According to r²SCAN+rVV10 with HSE06 band edges, a film of tetragonal copper dialuminide (101) on orthorhombic perovskite yttrium scandate (001) (remark: this method failed a lab check: a barrier's change between two metals on one substrate) has an n-type Schottky barrier of 2.01 eV and a p-type Schottky barrier of 4.29 eV.
According to r²SCAN+rVV10, hexagonal cadmium selenide (10-10)/rhombohedral Sb2TeSe2(0001) has an interfacial work of separation of 0.31 J m-2 and a shortest nearest-neighbor distance across the interface of 3.19 Å.
At the r²SCAN+rVV10 level, sodium(110)/titanium nitride (110) (rock salt type) shows an interfacial work of separation of 1.51 J m-2, an interfacial work of adhesion (bounded above by 2γ of the metal) of 0.53 J m-2, a wetting angle of 0 ° and a film–substrate separation of 1.90 Å.
According to r2SCAN, a-ZrO2 with a crystalline Hf3MoN4 metal gate, with 4.5 interfacial O atoms per nm² (remark: a learned potential made the glass; this method failed its lab check) has an eWF of 4.185 eV.
According to r²SCAN+rVV10, cubic LaPb3(100)/monoclinic Zn3Mo2O9(10-2) has a shortest nearest-neighbor distance across the interface of 2.29 Å and an interface dipole potential step ΔV of -1.01 eV.
According to r²SCAN with HSE06 band edges, Ta5Si3 on Si(111), with segregated Cl (remark: this method failed its lab check) has an n-type Schottky barrier of 0.37 eV and a p-type Schottky barrier of 0.74 eV.
According to r²SCAN with hybrid band edges, a-Ba0.9La0.1O1.05/gallium nitride (remark: a learned potential made the glass) has a valence band discontinuity (barrier for holes) of -0.142 eV.
At the r²SCAN with hybrid band edges level, a-MgO0.86N0.1/silicon (remark: a learned potential made the glass; this method failed its lab check) shows a conduction band discontinuity (barrier for electrons) of 0.842 eV and a valence band discontinuity (barrier for holes) of 2.226 eV.
At the r²SCAN with HSE06 band edges level, TiSi2 on Ga2AsSb(110) (remark: this method failed a lab check: a barrier's change between two contacts on one III–V crystal; this method failed a lab check: a barrier's change between two nitrides or other such compounds on Si or Ge) shows an n-type Schottky barrier of 0.12 eV and a p-type Schottky barrier of 0.29 eV.
At the r²SCAN+rVV10 level, hexagonal indium nitride (10-10)/orthorhombic silver selenate (001) shows an interfacial work of separation of 1.27 J m-2, a shortest nearest-neighbor distance across the interface of 2.14 Å and an interface dipole potential step ΔV of -1.48 eV.
According to r²SCAN+rVV10, hexagonal tungsten mononitride (10-10)/orthorhombic germanium difluoride (011) has a shortest nearest-neighbor distance across the interface of 2.78 Å and an interface dipole potential step ΔV of -0.20 eV.
According to r²SCAN+rVV10, 1L indium monoselenide/ruthenium(10-10) (remark: the sheet didn't stay whole) has an unrelaxed interfacial cleavage energy of 3.869 J m-2, a vertical separation dz at the interface of 1.838 Å, a contact work function of 4.856 eV and a vacuum level (VL) shift due to the added sheet of 0.350 eV.
At the r²SCAN+rVV10 level, trigonal tellurium(10-10)/orthorhombic perovskite sodium magnesium fluoride (001) shows an interfacial work of separation of 0.23 J m-2, a shortest nearest-neighbor distance across the interface of 2.87 Å and an interface dipole potential step ΔV of 0.06 eV.
At the r²SCAN with HSE06 band edges level, the AlGaN2(000-1)/Ta2Co interface (remark: this method failed its lab check) shows an n-type Schottky barrier of 1.55 eV and a p-type Schottky barrier of 2.64 eV.
At the r²SCAN+rVV10 level, 3C-Ag(111)/B3 aluminum antimonide (110) (remark: this method failed a lab check: work of separation) shows an interfacial work of separation of 1.20 J m-2.
At the r2SCAN level, a-HfO2 with a crystalline NbTaC2 metal gate, with 4.5 interfacial O atoms per nm² (remark: a learned potential made the glass; this method failed its lab check) shows an eWF of 3.931 eV.
According to r²SCAN with HSE06 band edges, PdSi on BeTe(001) (remark: this method failed a lab check: a barrier's change between two contacts on one III–V crystal; this method failed a lab check: a barrier's change between two nitrides or other such compounds on Si or Ge) has an n-type Schottky barrier of 2.00 eV and a p-type Schottky barrier of 0.41 eV.
At the r²SCAN+rVV10 with HSE06 band edges level, 1L tin disulfide/yttrium(0001) (remark: the sheet didn't stay whole; this method failed a lab check: a barrier's change between two contacts, against spectra) shows an n-type Schottky barrier of 1.386 eV and a p-type Schottky barrier of 1.078 eV.
According to a dielectric-dependent hybrid + SOC, the Ba0.5Sr0.5Zr0.5Sn0.5O3/lanthanum lutetium oxide heterojunction, pseudomorphic on Ba0.5Sr0.5Zr0.5Sn0.5O3(001) has a valence band offset ΔEv (positive if lower in LaLuO3) of -0.902 eV, a calculated band gap Eg of Ba0.5Sr0.5Zr0.5Sn0.5O3 of 6.576 eV and a calculated band gap Eg of LaLuO3 of 6.608 eV.
At the r²SCAN+rVV10 with HSE06 band edges level, a tungsten ditelluride/molybdenum sulfide selenide van der Waals heterostructure shows a conduction band offset ΔEc (positive if lower in MoSeS) of 0.694 eV.
At the r²SCAN+rVV10 with HSE06 band edges level, a film of cubic lanthanum antimonide (100) on monoclinic yttrium niobate (010) (remark: this method failed a lab check: a barrier's change between two metals on one substrate) shows an n-type Schottky barrier of 0.53 eV and a p-type Schottky barrier of 4.66 eV.
According to a dielectric-dependent hybrid + SOC, the β-AlGaO3/β-Al0.5In0.25Ga1.25O3 heterojunction, pseudomorphic on β-Al0.5In0.25Ga1.25O3(010) has a conduction band offset ΔEc (positive if lower in β-AlGaO3) of -0.832 eV, a calculated band gap Eg of β-AlGaO3 of 6.057 eV and a calculated band gap Eg of β-Al0.5In0.25Ga1.25O3 of 5.135 eV.
At the r²SCAN+rVV10 level, tetragonal Ga2AsP(112) [zincblende (110)]/cubic lead selenide (110) shows an interfacial work of separation of 0.40 J m-2, a shortest nearest-neighbor distance across the interface of 2.50 Å and an interface dipole potential step ΔV of 0.58 eV.
According to r²SCAN+rVV10, copper(111)/zirconia(001) (tetragonal zirconia structure) (remark: this method failed a lab check: a work of adhesion's change between two substrates) has an interfacial work of separation of 0.86 J m-2, an interfacial work of adhesion (bounded above by 2γ of the metal) of 0.86 J m-2 and a wetting angle of 122 °. Experiment gives Cu on ZrO2 a work of adhesion of 0.65 J/m² (liquid metal).